Ca5Al4 (space group C2/m), Cd substituting for Al (next to 1 Al), 1 in 16
functional: hybrid DFT (HSE06)
substitutional energy: -0.08 eV